* bond-breaking step that turns adsorbed CH3NCH into adsorbed CH2NCH plus hydrogen adatom on Al/Ir-terminated IrAl(110): rev-vdW-DF2 (remark: not checked against measurements) ΔrE for separately adsorbed species 0.35 eV
* a stack of orthorhombic HfO2(100) on amorphous SiO2, interface 2: HSE06 (remark: one small model of the interface; this method missed its lab check) valence band offset (VBM of orthorhombic HfO2 less that of amorphous SiO2) 0.42 eV, conduction band offset (CBM of amorphous SiO2 less that of orthorhombic HfO2) 1.02 eV
* electron-attachment-induced fragmentation of vapor-phase Ta(O)H into TaO⁻ and neutral H: CCSD(T)//ωB97X-D3(BJ) (remark: not checked against measurements; a ground state's spin is unsure) minimum energy thermochemically required for the reaction at 0 K 1.51 eV
* CCCCC(ads) → CCCC(ads) + C(ads) on Rh(211): harmonic transition-state theory on RPBE//rev-vdW-DF2 lg(k_fwd/s⁻¹) at 200 °C 2.7, lg(k_fwd/s⁻¹) at 300 °C 4.6, lg(k_fwd/s⁻¹) at 400 °C 6.0, log10 of the site-normalized backward rate constant in s⁻¹ at unit coverages, 300 °C -4.6
* single Cr atom on freestanding pristine monolayer 1H-WSe2, adsorbed state, 81-atom supercell of the sheet: r2SCAN+rVV10 E_HOMO − E_vac (atom side) -4.14 eV, ε_LUMO relative to E_vac on the atom's side -3.65 eV
* fcc Cu(111) / Pnma Ru2Si(010) junction, lower crystal first, 20:3 ratio of surface cells, max. strain 1.8%, 2° between close-packed directions of adjacent crystals: r2SCAN (remark: an idealized interface) Cu–Ru2Si interlayer spacing (Cu bottom, Ru2Si top) 2.22 Å, interfacial Cu-Si bond length (shortest), lower Cu and upper Ru2Si 2.34 Å, interfacial Cu-Ru bond length (shortest), lower Cu and upper Ru2Si 2.44 Å
* Lu-doped layered hexagonal GaN (8.33% of cation sites, layers held flat), epitaxially strained to the (0001) plane of the wurtzite phase at -1% biaxial strain, single Ga44Lu4N48 SQS: HSE06 on r2SCAN+rVV10 geometries (remark: not checked against measurements) ΔEv (Ev minus that of the wurtzite film, anion-referenced) 0.19 eV, bottom of the conduction band relative to that in the wurtzite film after aligning at the anion sites 0.10 eV
* amorphous Al2O3 with 7.2 OH per 100 Å² of surface, reaction MoCl5 → MoCl4* + Cl* at a full inhibitor layer of ethanethiol (bound by EtSH + OH* → C2H5S* + H2O; 4.5 per nm²), simulation cell cross-section 1.11 nm²: optB88-vdW//r2SCAN+rVV10 (remark: not checked against measurements; a surface atom is drawn up, over an unknown barrier; one patch of a glass that a learned potential made; the slab has a lower form) E(adsorbed products) − E(separated reactants) -0.43 eV
* the reaction NH3* → NH2* + H* on Si-terminated HfSi(210) (axes b < c < a): RPBE//rev-vdW-DF2 reaction barrier measured from the adsorbed reactant 1.27 eV, apparent activation energy relative to the gas-phase reactant 0.38 eV
* an extra K atom in amorphous Nb2O5, charge +1, Fermi level at mid-gap, mean over cells' lowest sites: PBEsol on r2SCAN geometries (remark: not checked against measurements; a learned potential made the glass) solution energy referenced to bulk K -3.47 eV, solution energy relative to a free K atom -4.39 eV
* gas-phase reaction Cu(P(CH3)3)(acac) → Cu(P(CH3)3) + acac, acac: acetylacetonate: a collision-limit estimate on ωB97M(2)//PBE0-D3(BJ) with Lindemann falloff (remark: not checked against measurements) log10(k_max / s⁻¹) at 300 °C in 100 Pa N2, with k_max an upper bound on the rate constant -20.0
* reaction HF* → F* + H* on Ni/Si-terminated NiSi(010) (axes b < a < c): harmonic transition-state theory on RPBE//rev-vdW-DF2 (remark: the saddle is mainly another motion than the bond's breaking) lg(k_fwd/s⁻¹) at 200 °C 10.6, lg(k_fwd/s⁻¹) at 300 °C 10.8, lg(k_fwd/s⁻¹) at 400 °C 10.9, log10 of the site-normalized backward rate constant in s⁻¹ at unit coverages, 300 °C -2.3, common logarithm of the reaction probability per molecule striking the surface from the gas at 300 °C -3.2
* gas-phase reaction CH3CH2OH + cyclo[OSiH2OSiH2] → CH3CH2OSiH2OSiH2OH, second reactant: a molecular model of a siloxane ring of two Si; surface modeled: silica: CCSD(T)//ωB97X-D3(BJ) (remark: not checked against measurements) ΔH_rxn at 298 K -130.9 kJ mol⁻¹
* hydrogen-covered silicon (001) 2×1 surface, reaction Si2H6(g) + H* → Si2H5* + H2(g) (exchange with a surface group; the molecule's Si atom gives one of its own H atoms to the leaving group, and takes the surface's) at a surface Ge atom next to Ge, periodic surface cell, 2.36 nm²: r2SCAN+rVV10 (remark: not checked against measurements) activation barrier from the adsorbed state 2.18 eV, relative energy of the transition state (zero = separated reactants) 1.84 eV, Ea,rev (from adsorbed products) 2.32 eV, overall energy barrier including desorption (largest rise from any state to a later one) 2.18 eV
* gallium arsenide (GaAs) (F-43m), brittle cleavage parallel to the (110) crystallographic plane, separated between two adjacent mixed Ga–As layers, originally 2.00 Å apart: r2SCAN rigid decohesion energy at an opening of 1.05 Å 1.391 J/m2, rigid decohesion energy at an opening of 1.4 Å 1.806 J/m2, rigid decohesion energy at an opening of 1.9 Å 2.165 J/m2, rigid decohesion energy at an opening of 2.6 Å 2.380 J/m2, rigid decohesion energy at an opening of 3.6 Å 2.466 J/m2, energy per unit area to pull the two halves far apart without relaxation 2.496 J/m2
* gas-phase reaction WF3 → WF2 + F: r2SCAN-D4//PBE0-D3(BJ) (remark: spin-orbit coupling is treated only roughly; a ground state's spin is unsure) bond dissociation enthalpy at 298 K 574.6 kJ mol⁻¹